r2SCAN+rVV10 run on ThP(100) grown on CuFeO₂(011̄2) finished: shortest distance across the interface = 2.31 angstrom, interface dipole = -1.82 eV